Na3Rh(NO2)6 [R-3m] by HSE06 -> computed direct gap Eg^dir 4.42 eV, computed Eg^SOC 4.40 eV
CsCe₂CuS₄ [Cmcm] by r2SCAN+rVV10 -> average Cs Bader charge 0.79 e, average Ce Bader charge 1.85 e, average Cu Bader charge 0.47 e, average S Bader charge -1.24 e
TaFeRuPt [Pmmm] by r²SCAN -> spectral reflectance R(λ) at 450 nm 63 %, spectral reflectance R(λ) at 550 nm 59 %, spectral reflectance R(λ) at 633 nm 58 %, spectral reflectance R(λ) at 650 nm 57 %
V11Rh [Immm] by r²SCAN -> 44 component of the elastic stiffness tensor in Voigt notation 41.1 GPa, 55 component of the elastic stiffness tensor in Voigt notation 85.3 GPa, 66 component of the elastic stiffness tensor in Voigt notation 44.1 GPa
NbRu₂P₁₂ [C2/c] by r²SCAN -> formation energy -0.48 eV per atom
Ba₂In₁₅Sn₂ [R3̄m] by r²SCAN -> imaginary part of the dielectric constant due to interband transitions at 3 eV 7.9, imaginary part of the dielectric constant due to interband transitions at 5 eV 1.7
Cs₂AgMg₂F₇ [I4/mmm] by r²SCAN -> principal component of the electric field gradient at the cesium site 6.07 ×10²¹ V/m², asymmetry parameter of the electric field gradient at Cs 0.00, Cs quadrupolar coupling magnitude 0.504 MHz, position of the highest-frequency peak in the cesium NQR spectrum 0.108 MHz, principal component of the electric field gradient at the silver site -0.051 ×10²¹ V/m², asymmetry parameter of the electric field gradient at Ag 0.00
ordered Ba₀.₅Ca₁.₅Ge [Pmc2₁] by r²SCAN -> band-gap shift per unit pressure -28.5 meV/GPa, computed band-gap deformation potential dE_g/d ln V 0.97 eV, computed slope of the minimum direct gap vs. ln(V/V0) 0.97 eV, hydrostatic bulk modulus 34.2 GPa
FeP₂O₇ [C2/m] by r2SCAN+U -> maximum local spin magnetic moment μ_spin within a sphere 3.99 μ_B
ScFeNiSi₂ [I4̄m2] by r²SCAN -> CIE 1976 lightness 73, CIE 1976 a* coordinate 1, CIE 1976 b* coordinate 7, metric chroma C*ab 7
MgPd₆Ga [Cmmm] by r²SCAN (remark: metallic, and in good metals electrons carry most of the heat) -> ratio of bulk to shear moduli (K/G) 3.55, longitudinal elastic wave velocity (vl) 4.58 km s⁻¹, transverse speed of sound 2.08 km s⁻¹, average sound velocity 2.34 km s⁻¹, Debye temperature θD 283 K, κL,min 0.80 W m-1 K-1
Sc₃Bi₂Te [C2/m] by r2SCAN+rVV10 -> density of states at the Fermi energy including spin-orbit interaction 0.40 per eV per atom
Co₄Pt [I4/m] by r²SCAN -> volume-normalised absorption cross-section of a small spherical particle in water over 400–700 nm 13 μm²/μm³, volume-normalised absorption cross-section of a small spherical particle in water over 700–1350 nm 3.5 μm²/μm³
ScZr₅Ru₆ [Cmmm] by r²SCAN -> DOS at EF 0.23 per eV per atom
Ca2GeSe3 [Immm] by HSE06 -> computed energy band gap 1.91 eV
C₆H₁₂ClNO₃ [P2₁] by r2SCAN+rVV10 -> conduction-band effective mass 4.00 mₑ